Simulation summary

ωB97M-V/SMD//B3LYP-D4 with no outer waters run on aqueous conversion of [NbO(H2PO4)2(OH)(H2O)2] (distorted octahedral, singlet, ligand bound by 2 phosphoryl O, protonated at phosphoryl O ×4) to [NbO(H2PO4)(H3PO4)(OH)2(H2O)] (octahedral, singlet, ligand bound by 2 phosphoryl O, protonated at phosphoryl O ×5), balanced by liquid water; ligand, in any protonation state: phosphate (remark: not checked against measurements) finished: standard ΔG at 25 °C = 3.8 kJ/mol
ωB97M-V/SMD//B3LYP-D4 with no outer waters run on aqueous conversion of [Cd(C3H4N2)2(H2O)4]²⁺ (octahedral, singlet, ligand bound by 2 ring N, protonated at ring N ×2) to [Cd(C3H4N2)2(H2O)3]²⁺ (trigonal bipyramidal, singlet, ligand bound by 2 ring N, protonated at ring N ×2), balanced by liquid water; ligand, in any protonation state: pyrazole (remark: not checked against measurements) finished: standard ΔG at 25 °C = 7.5 kJ/mol
PBE0-D3(BJ)/SMD//B3LYP-D4 with no outer waters run on aqueous conversion of [VO(SO4)(H2O)4] (distorted octahedral, doublet, ligand bound by 1 sulfuryl O) to [VO(SO4)(H2O)2] (square pyramidal, doublet, ligand bound by 2 sulfuryl O), balanced by liquid water; ligand, in any protonation state: sulfate (remark: not checked against measurements) finished: standard ΔG at 25 °C = -2.2 kJ/mol
r2SCAN-D4/SMD//B3LYP-D4 with no outer waters run on aqueous conversion of [MoO2(C3H2O4)(C3H3O4)(H2O)]⁻ (distorted octahedral, singlet, ligand bound by 3 carboxyl O, protonated at carboxyl O) to [MoO2(C3H2O4)(C3H3O4)]⁻ (octahedral, singlet, ligand bound by 4 carboxyl O, protonated at carboxyl O), balanced by liquid water; ligand, in any protonation state: malonate (remark: not checked against measurements) finished: standard ΔG at 25 °C = -1.0 kJ/mol
ωB97M-V/SMD//B3LYP-D4 with 12 explicit outer waters and a learned potential's vibrations run on aqueous conversion of [HfF4(H2O)4] (dodecahedral, singlet) to [HfF4(H2O)2] (octahedral, singlet), stoichiometry completed with H₂O(l) (remark: not checked against measurements; unsure by about 10 kJ/mol) finished: standard ΔG at 25 °C = 8.0 kJ/mol
ωB97M-V/SMD//B3LYP-D4 with 12 explicit outer waters and a learned potential's vibrations run on the aqueous conversion of [Cu(C4H4O4)(H2O)2]⁻ (seesaw, singlet, ligand bound by 2 carboxyl O) to [Cu(C4H5O4)(OH)]⁻ (linear, singlet, ligand bound by 1 carboxyl O, protonated at carboxyl O), balanced by liquid water; ligand, in any protonation state: succinate (remark: not checked against measurements; unsure by about 10 kJ/mol) finished: standard ΔG at 25 °C = 38.0 kJ/mol
LC-ωPBE-D3(BJ)/SMD//B3LYP-D4 with no outer waters run on the aqueous conversion of [WO2(C3H4O3)(OH)(H2O)]⁻ (distorted octahedral, singlet, ligand bound by 1 alcohol O and 1 carboxyl O) to [WO2(C3H4O3)(OH)]⁻ (trigonal bipyramidal, singlet, ligand bound by 1 alcohol O and 1 carboxyl O), balanced by liquid water; ligand, in any protonation state: L-lactate (remark: not checked against measurements) finished: standard ΔG at 25 °C = -0.9 kJ/mol
ωB97M-V/SMD//B3LYP-D4 with no outer waters run on aqueous conversion of [Ga(C5H7NO4)(H2O)3]⁺ (octahedral, singlet, ligand bound by 1 amine N and 2 carboxyl O) to [Ga(C5H8NO4)(OH)(H2O)2]⁺ (octahedral, singlet, ligand bound by 1 amine N and 2 carboxyl O, protonated at carboxyl O), balanced by liquid water; ligand, in any protonation state: L-glutamate (remark: not checked against measurements) finished: standard ΔG at 25 °C = 4.5 kJ/mol
r2SCAN-D4/SMD//B3LYP-D4 with no outer waters run on the aqueous conversion of [Ce(C2H4O7P2)(H2O)4]⁻ (roughly pentagonal bipyramidal, doublet, ligand bound by 3 phosphoryl O, protonated at alcohol O) to [Ce(C2H5O7P2)(OH)(H2O)5]⁻ (square antiprismatic, doublet, ligand bound by 2 phosphoryl O, protonated at alcohol O and phosphoryl O), balanced by liquid water; ligand, in any protonation state: 1-hydroxyethane-1,1-diphosphonate (remark: not checked against measurements; Ce's f orbital was held fixed, which can move it by several kJ/mol) finished: standard ΔG at 25 °C = 16.0 kJ/mol
r2SCAN-D4/SMD//B3LYP-D4 with no outer waters run on aqueous conversion of [Mg(C4H3O6)(H2O)4]⁻ (octahedral, singlet, ligand bound by 1 alcohol O and 1 alcohol OH, protonated at coordinated alcohol O) to [Mg(C4H3O6)(H2O)3]⁻ (octahedral, singlet, ligand bound by 1 alcohol O, 1 alcohol OH and 1 carboxyl O, protonated at coordinated alcohol O), balanced by liquid water; ligand, in any protonation state: L-tartrate (remark: not checked against measurements) finished: standard ΔG at 25 °C = -3.2 kJ/mol
PBE0-D3(BJ)/SMD//B3LYP-D4 with no outer waters run on aqueous conversion of [Fe(C2H3O2)3(H2O)3] (octahedral, sextet, ligand bound by 3 carboxyl O) to [Fe(C2H3O2)3(H2O)] (octahedral, sextet, ligand bound by 5 carboxyl O), balanced by liquid water; ligand, in any protonation state: acetate (remark: not checked against measurements) finished: standard ΔG at 25 °C = 2.2 kJ/mol
PBE0-D3(BJ)/SMD//B3LYP-D4 with no outer waters run on aqueous conversion of [Zr(C4H3O6)(OH)2(H2O)2]⁻ (distorted pentagonal bipyramidal, singlet, ligand bound by 1 alcohol O, 1 alcohol OH and 1 carboxyl O, protonated at coordinated alcohol O) to [Zr(C4H4O6)(OH)3]⁻ (octahedral, singlet, ligand bound by 1 alcohol OH and 2 carboxyl O, protonated at alcohol O and coordinated alcohol O), balanced by liquid water; ligand, in any protonation state: L-tartrate (remark: not checked against measurements) finished: standard ΔG at 25 °C = -24.5 kJ/mol